Task: estimate the r2SCAN+rVV10 shifted to the HSE06 gap result for NH₄NaS (R3̄m).
Answer: refractive index at long wavelengths 1.77, electronic permittivity 3.15, refractive index at 589 nm 1.82, birefringence at long wavelengths 0.017, birefringence at 589 nm 0.017 and Abbe number 23

Task: estimate the r2SCAN+U shifted to the HSE06 gap result for TmCrO3 (Pnma).
Answer: refractive index at long wavelengths 2.09, electronic permittivity 4.35, refractive index at 589 nm 2.13, birefringence at long wavelengths 0.039, birefringence at 589 nm 0.042 and Abbe number 38

Q: What does r2SCAN+rVV10 shifted to the HSE06 gap give for Au₃As₂F₁₈ (P2₁/c)?
A: The refractive index at long wavelengths is 1.69, the electronic permittivity is 2.84, the refractive index at 589 nm is 1.75, the birefringence at long wavelengths is 0.205, the birefringence at 589 nm is 0.262 and the onset of direct absorption at 1 per μm is 2.72 eV.

Q: What does r2SCAN+rVV10 shifted to the HSE06 gap give for RaSeS2 (P-421m)?
A: The refractive index at long wavelengths is 2.45, the electronic permittivity is 5.98, the refractive index at 589 nm is 2.61, the birefringence at long wavelengths is 0.081, the birefringence at 589 nm is 0.109 and the onset of direct absorption at 1 per μm is 2.62 eV.

Q: What does r2SCAN shifted to the HSE06 gap give for PaAcSi₂O₈ (I4̄m2)?
A: The refractive index at long wavelengths is 1.90, the electronic permittivity is 3.62, the refractive index at 589 nm is 1.95, the birefringence at long wavelengths is 0.087, the birefringence at 589 nm is 0.093 and the Abbe number is 26.

Q: What does r2SCAN+rVV10 shifted to the HSE06 gap give for Ra₃Na₄Sb₄ (Immm)?
A: The refractive index at long wavelengths is 3.01, the electronic permittivity is 9.09, the refractive index at 589 nm is 3.45, the birefringence at long wavelengths is 0.233, the birefringence at 589 nm is 0.422 and the onset of direct absorption at 1 per μm is 0.63 eV.

Q: What does r2SCAN+rVV10 shifted to the HSE06 gap give for K₂Sb₂Se₃S (P1)?
A: The refractive index at long wavelengths is 2.57, the electronic permittivity is 6.63, the refractive index at 589 nm is 3.01, the birefringence at long wavelengths is 0.647, the birefringence at 589 nm is 0.966 and the onset of direct absorption at 1 per μm is 2.03 eV.

Task: estimate the r2SCAN+rVV10 shifted to the HSE06 gap result for ReBr₄ (C2/m).
Answer: refractive index at long wavelengths 2.69, electronic permittivity 7.25, refractive index at 589 nm 4.39, birefringence at long wavelengths 0.462, birefringence at 589 nm 3.067 and onset of direct absorption at 1 per μm 1.83 eV